Computed values

An O atom (bonded to 1 In, 1 Ga and 1 Zn; 3.30 Å from the defect) at an O vacancy holding two H (charge +2; as one H on metal and a hydroxyl; the missing O was bonded to 2 In and 1 Ga; nearest metals Ga at 1.8 Å, In at 2.1 Å, In at 3.0 Å, Ga at 3.7 Å and Ga at 3.7 Å) in amorphous-phase InGaZnO4 was studied in LAK on r2SCAN geometries (remark: such values missed their lab check; a learned potential made the glass), where its quadrupole coupling C_Q of ¹⁷O equals 4.50 MHz.
Within HSE06 ΔSCF on r2SCAN geometries, a nearest-neighbor V_Zr–F_O pair in monoclinic ZrO2 (charge -3, on the O site with 3 Zr at 2.05 to 2.16 Å, atom: Zr with 6 O at 2.06 to 2.25 Å and 1 F at 2.18 Å, 2.2 Å from the defect) (remark: such values missed their lab check, which had only other elements) is found to have a core-level Zr 3d binding-energy shift (relative to the perfect crystal) of -0.33 eV.
the gas-phase reaction PH2(OEt) → PH + EtOH was studied in CCSD(T)//PBE0-D3(BJ) (remark: not checked against measurements), where its reaction enthalpy at 298 K equals 214.0 kJ/mol.
Within B3LYP-D4/C-PCM with 12 explicit outer waters, aqueous-phase [CeF5(H2O)2]− (pentagonal-bipyramidal environment, total spin 0) is found to have a mean bond length from Ce to F of 2.187 Å, a mean bond length from Ce to water of 2.542 Å, a number of hydrogen bonds donated to the outer waters of 4 and a number of hydrogen bonds accepted from the outer waters of 8.
Within HSE06 ΔSCF on r2SCAN geometries, the O atom (of those within 4 Å) whose 1s level changes most at interstitial H (charge -1) in indium zinc oxide (amorphous, 1 In per 3 Zn) (remark: not checked against measurements; a learned potential made the glass; some sites include a lasting rearrangement of the glass; most sites probably have a lower form) is found to have a scatter (1σ) of the core-level O 1s binding-energy shift (over 16 sites) of 0.41 eV.
Within DFT (r2SCAN), a nearest-neighbor Ge_Al–C_Al pair in alpha-Al2O3 (R-3c) (charge +2, C3 symmetry, local vibrational mode: the highest of 2, 2-fold degenerate) is found to have a share of the mode's kinetic energy (on the defect's C) of 0.75, a share of the mode's kinetic energy (on an O 1.30 Å from the defect's C, the highest in share of 3 such) of 0.07, a share of the mode's kinetic energy (on an O 1.30 Å from the defect's C, the 2nd highest in share of 3 such) of 0.07 and a share of the mode's kinetic energy (on an O 1.30 Å from the defect's C, the 3rd highest in share of 3 such) of 0.07.
Within rev-vdW-DF2, MoO(NH3)(OH)* → MoO(NH3)* + OH* on the Mo/N-terminated β-Mo2N(001) surface (remark: this method missed its lab check) is found to have an activation barrier from the adsorbed reactant of 1.00 eV.
Mo_i in hexagonal GaN (μ_tot(q = +2) = 2 μB, μ_tot(q = +1) = 1 μB) was studied in r2SCAN + one-dimensional multiphonon theory with HSE06 coupling (remark: the carrier changes its orbital on the way; from an extrapolated curve; such values missed their lab check badly, and real capture can be far faster), where its direct multiphonon capture cross-section at 300 K (hole capture at charge +1) equals 2.1e-24 cm².
Within r2SCAN+rVV10, the reaction Mo(CO)6 → Mo(CO)5* + CO* at a full inhibitor layer of trimethoxy(phenyl)silane (bound by SiPh(OMe)3 → SiC9H13O3* + ½ H2; 1.3 per nm²) on bare Mo(110) slab (1.54 nm² of surface per supercell) (remark: not checked against measurements) is found to have a reaction energy (from the separated reactants to the adsorbed products) of -3.90 eV.
Within hybrid DFT (HSE06), N on O's site in amorphous In-Zn oxide (In:Zn = 2:1) (at an O site originally bonded to Zn at 2.07 Å, Zn at 2.10 Å, In at 2.17 Å, In at 2.32 Å) (remark: a learned potential made the glass; not checked against measurements, and a related check on crystals missed; one site in one model) is found to have a reaction energy of filling the O vacancy (negative if favourable) (from ½N2, charge +2 when empty and -1 when filled, Fermi level at the conduction band minimum) of 2.24 eV.
Within LAK on r2SCAN geometries, a Ga atom (bonded to 5 O; 3.90 Å from the defect) at an O vacancy holding one H (charge +1; as H on metal; the missing O was bonded to 2 Ga and 2 Zn; nearest metals Ga at 1.9 Å, Zn at 2.0 Å, Zn at 2.3 Å, Ga at 2.4 Å and Ga at 3.2 Å) in gallium zinc oxide (amorphous, 5 Ga per 1 Zn) (remark: such values missed their lab check; a learned potential made the glass; the sign means little, as η is near 1) is found to have a quadrupole coupling C_Q of ⁷¹Ga of 27.8 MHz.
Within r2SCAN with semicore states, a Zn atom (bonded to 4 O at 1.95 to 2.08 Å) in gallium zinc oxide (amorphous, 2 Ga per 1 Zn) (undefected host, quenched structure no. 1) (remark: such values missed their lab check; a learned potential made the glass) is found to have a quadrupole coupling C_Q of ⁶⁷Zn of -11.0 MHz.